Simulation summary

* amorphous SiO2 with 4.1 F per nm², etch step (*O)3SiF + CH3F(g) → (*O)2SiF2 + *OCH3 (CH3F breaking the Si-O back bond), at the Si that starts bonded to F at 1.56, O at 1.61, O at 1.62 and O at 1.64 Å, whose 1.61 Å bond breaks, 1.45 nm² cell: transition-state theory on RPBE//r2SCAN+rVV10 (remark: r2SCAN+rVV10 missed its lab check on barriers; one patch of a glass that a learned potential made; one site of one small amorphous model; other bonds change too; the surface is metastable, as it has a lower form) log10 of the forward rate per vacant site (s⁻¹) from the gas at a reactant partial pressure of 1 Torr and 25 °C -48.1, log10 of the forward rate per vacant site (s⁻¹) from the gas at a reactant partial pressure of 1 Torr and 250 °C -26.6, log10 of the forward rate per vacant site (s⁻¹) from the gas at a reactant partial pressure of 1 Torr and 600 °C -14.9